rev-vdW-DF2 run on pristine Co(0001), ordered monolayer of the thiol C12H26S (R-SH → RS* + ½ H2, R = dodecyl), 4.76 molecules per nm², 1 per cell (remark: this kind of calculation missed its lab check; such tilts were far too large) finished: tilt of the tails from the surface normal = 37 degrees
rev-vdW-DF2 run on bare rutile TiO2(110), ordered monolayer of the thiol C7H8S (R-SH → RS* + H*, R = benzyl, H* on a surface anion), 2.61 molecules per nm², 1 per cell (remark: this kind of calculation missed its lab check; sensitive to the slab's thickness; such tilts were far too large) finished: tilt of the tails from the surface normal = 59 degrees